DFT results

PBEsol run on Fe2Ni3 in R-3m, (10-11) surface, 6.4 Å film finished: ⟨dNN⟩ = 2.381 angstrom, extent of the slab's atomic coordinates along the surface normal = 5.736 angstrom, min. internuclear distance = 2.360 angstrom
PBEsol run on (010) monoclinic ScAlN2 surface in C2/m, monoclinic, film thickness 4.5 Å finished: ⟨dNN⟩ = 1.989 angstrom, extent of the slab's atomic coordinates along the surface normal = 3.037 angstrom, min. internuclear distance = 1.918 angstrom
PBEsol run on (100) tetragonal NiAgIn4 surface in I422, tetragonal, film thickness 6.7 Å finished: ⟨dNN⟩ = 2.627 angstrom, extent of the slab's atomic coordinates along the surface normal = 5.555 angstrom, min. internuclear distance = 2.591 angstrom
PBEsol run on PtSn2, slab cut parallel to the (111) plane, around 11 angstroms thick, outermost tin swapped out for ruthenium finished: ⟨dNN⟩ = 2.691 angstrom, thickness between the outermost atoms = 7.391 angstrom, first-neighbor distance from a substitutional site to the film's host atoms = 2.637 angstrom
PBEsol run on (010) orthorhombic Fe3Co surface in Cmmm, orthorhombic, film thickness 7.9 Å finished: ⟨dNN⟩ = 2.386 angstrom, extent of the slab's atomic coordinates along the surface normal = 5.986 angstrom, min. internuclear distance = 2.335 angstrom
PBE run on RhCoAl2 in P4/mmm, (110) surface, 4.2 Å film finished: ⟨dNN⟩ = 2.474 angstrom, extent of the slab's atomic coordinates along the surface normal = 2.241 angstrom, min. internuclear distance = 2.451 angstrom
PBEsol run on (110) L10 NiPt surface, film thickness 11.4 Å finished: ⟨dNN⟩ = 2.570 angstrom, extent of the slab's atomic coordinates along the surface normal = 9.442 angstrom, min. internuclear distance = 2.539 angstrom
PBE run on (110) rocksalt CdO surface, film thickness 15.2 Å finished: ⟨dNN⟩ = 2.328 angstrom, extent of the slab's atomic coordinates along the surface normal = 13.29 angstrom, min. internuclear distance = 2.269 angstrom
PBE run on (110) D03 Fe3Al surface, film thickness 8.1 Å finished: ⟨dNN⟩ = 2.459 angstrom, extent of the slab's atomic coordinates along the surface normal = 6.536 angstrom, min. internuclear distance = 2.410 angstrom
PBEsol run on (100) tetragonal Mg2SnSiN4 surface in I-4, tetragonal, film thickness 11.8 Å finished: ⟨dNN⟩ = 1.869 angstrom, extent of the slab's atomic coordinates along the surface normal = 10.86 angstrom, min. internuclear distance = 1.728 angstrom
LDA run on (11-20) trigonal LiFeSSe surface in P3m1, trigonal, film thickness 3.5 Å (remark: doubtful) finished: ⟨dNN⟩ = 2.263 angstrom, extent of the slab's atomic coordinates along the surface normal = 2.063 angstrom, min. internuclear distance = 2.122 angstrom
PBE run on (010) orthorhombic HfZr3O8 surface in Immm, orthorhombic, film thickness 6.9 Å finished: ⟨dNN⟩ = 2.001 angstrom, extent of the slab's atomic coordinates along the surface normal = 6.386 angstrom, min. internuclear distance = 1.922 angstrom
r²SCAN run on (100) tetragonal BeO surface in P42/mnm, tetragonal, film thickness 11.5 Å finished: ⟨dNN⟩ = 1.579 angstrom, extent of the slab's atomic coordinates along the surface normal = 9.595 angstrom, min. internuclear distance = 1.503 angstrom
PBE run on (001) B27 TiSi surface, film thickness 5.0 Å finished: ⟨dNN⟩ = 2.472 angstrom, extent of the slab's atomic coordinates along the surface normal = 4.347 angstrom, min. internuclear distance = 2.385 angstrom
PBEsol run on (010) orthorhombic Ti2N2O surface in Cmc21, orthorhombic, film thickness 9.0 Å finished: ⟨dNN⟩ = 1.810 angstrom, extent of the slab's atomic coordinates along the surface normal = 8.723 angstrom, min. internuclear distance = 1.750 angstrom
PBEsol run on (010) monoclinic Si2CGe surface in Cm, monoclinic, film thickness 5.1 Å finished: ⟨dNN⟩ = 1.991 angstrom, extent of the slab's atomic coordinates along the surface normal = 4.562 angstrom, min. internuclear distance = 1.789 angstrom
PBE run on CaAl2PbSi in P3m1, (11-20) surface, 4.3 Å film finished: ⟨dNN⟩ = 2.659 angstrom, extent of the slab's atomic coordinates along the surface normal = 3.537 angstrom, min. internuclear distance = 2.480 angstrom
PBE run on Ti2GaSi in Pmc21, (010) surface, 15.3 Å film finished: ⟨dNN⟩ = 2.551 angstrom, extent of the slab's atomic coordinates along the surface normal = 14.98 angstrom, min. internuclear distance = 2.477 angstrom
r²SCAN run on (010) orthorhombic AgAlO2 surface, film thickness 10.3 Å finished: ⟨dNN⟩ = 1.874 angstrom, extent of the slab's atomic coordinates along the surface normal = 9.393 angstrom, min. internuclear distance = 1.691 angstrom
r²SCAN run on (11-20) hexagonal KSrCO3F surface in P-6m2, hexagonal, film thickness 13.1 Å finished: ⟨dNN⟩ = 1.824 angstrom, extent of the slab's atomic coordinates along the surface normal = 12.61 angstrom, min. internuclear distance = 1.261 angstrom
PBE+D3(BJ) run on tetragonal SnCuO2 in P4mm, tetragonal, isolated sheet, 3 ML finished: ⟨dNN⟩ = 2.021 angstrom, thickness between the outermost atoms = 10.22 angstrom, mean interlayer d-spacing = 4.340 angstrom
PBEsol run on (11-20) rhombohedral GeSi5C2 surface in R3m, rhombohedral, film thickness 4.9 Å finished: ⟨dNN⟩ = 2.056 angstrom, extent of the slab's atomic coordinates along the surface normal = 4.500 angstrom, min. internuclear distance = 1.801 angstrom
PBEsol run on W4Mo, slab cut parallel to the (100) plane, ~13 Å slab cut parallel to {211} of the cubic parent structure, with Co occupying the outermost W sites finished: ⟨dNN⟩ = 2.519 angstrom, thickness between the outermost atoms = 10.55 angstrom, first-neighbor distance from a substitutional site to the film's host atoms = 2.315 angstrom
PBEsol run on CuSe2 in Pnnm, (100) surface, 12.4 Å film finished: ⟨dNN⟩ = 2.386 angstrom, extent of the slab's atomic coordinates along the surface normal = 11.81 angstrom, min. internuclear distance = 2.355 angstrom
PBE run on (001) tetragonal CaWO4 surface in I41/a, tetragonal, film thickness 5.8 Å finished: ⟨dNN⟩ = 1.892 angstrom, extent of the slab's atomic coordinates along the surface normal = 4.733 angstrom, min. internuclear distance = 1.779 angstrom
PBEsol run on (110) B2 NiMn surface, film thickness 10.1 Å finished: ⟨dNN⟩ = 2.441 angstrom, extent of the slab's atomic coordinates along the surface normal = 8.220 angstrom, min. internuclear distance = 2.372 angstrom
PBE run on MnCoFe5Ni in P4/mmm (remark: doubtful) finished: ⟨dNN⟩ = 2.468 angstrom
PBEsol run on (110) face-centered cubic Ti surface, film thickness 17.2 Å finished: ⟨dNN⟩ = 2.806 angstrom, extent of the slab's atomic coordinates along the surface normal = 15.52 angstrom, min. internuclear distance = 2.730 angstrom
LDA run on C54 TiSi2 in Fddd, (100) surface, 5.9 Å film finished: ⟨dNN⟩ = 2.438 angstrom, extent of the slab's atomic coordinates along the surface normal = 4.661 angstrom, min. internuclear distance = 2.391 angstrom
PBEsol run on (110) cubic HgTe surface in F-43m, cubic, film thickness 13.8 Å finished: ⟨dNN⟩ = 2.774 angstrom, extent of the slab's atomic coordinates along the surface normal = 11.98 angstrom, min. internuclear distance = 2.757 angstrom
PBE run on (010) orthorhombic Nb3WSi8 surface in Immm, orthorhombic, film thickness 4.1 Å finished: ⟨dNN⟩ = 2.504 angstrom, extent of the slab's atomic coordinates along the surface normal = 2.498 angstrom, min. internuclear distance = 2.435 angstrom
PBEsol run on (010) orthorhombic CuAl2 surface in Cmmm, orthorhombic, film thickness 11.6 Å finished: ⟨dNN⟩ = 2.634 angstrom, extent of the slab's atomic coordinates along the surface normal = 10.09 angstrom, min. internuclear distance = 2.564 angstrom